Q: What does LDA give for the (001) surface of NaSO2 (P2/c) (8.6 Å film) (remark: doubtful: it includes the strain energy of another functional's geometry)?
A: The specific surface energy is 0.65 J/m².